1. SrAlSnH (#186): r2SCAN atomic volume 23 Å³ per atom
2. Li10Ti2Ag7 (#139): r2SCAN atomic volume 16 Å³ per atom
3. LiBiPoI2 (#160): optB86b-vdW atomic volume 37 Å³ per atom
4. Na2H(BH4) (#122): r2SCAN atomic volume 11 Å³ per atom
5. PaRh2Ga (#194): r2SCAN atomic volume 18 Å³ per atom
6. BiNb2S4 (#164): r2SCAN+rVV10 atomic volume 20 Å³ per atom
7. ScNbBO (#59): PBE atomic volume 11 Å³ per atom
8. LiPbBr3 (#63): r2SCAN+rVV10 atomic volume 26 Å³ per atom
9. Cr5O8 (#216): r2SCAN atomic volume 11 Å³ per atom
10. CeBeB5 (#139): r2SCAN atomic volume 11 Å³ per atom
11. Co3AsO8 (#12): r2SCAN+U atomic volume 10 Å³ per atom
12. LiZnAl3P4 (#115): r2SCANh atomic volume 19 Å³ per atom